With r2SCAN+rVV10, we obtain for β-Si3N4(0001) with surface densities of 6.0 NH2/nm² and 6.0 NH/nm² (1.50 nm² surface cell) an E_VBM − E_vac for the upper half of the slab of -4.41 eV and an E_LUMO − E_vac for the upper half of the slab of -0.52 eV.
Calculations on α-quartz SiO2(0001) after exchange of 0.7 O/nm² for F at a F:O ratio of 2:1, starting from the bare siloxane termination (1.44 nm² surface cell) with HSE06//r2SCAN+rVV10 yield an E_VBM − E_vac for the upper half of the slab of -9.91 eV and an E_LUMO − E_vac for the upper half of the slab of -1.44 eV.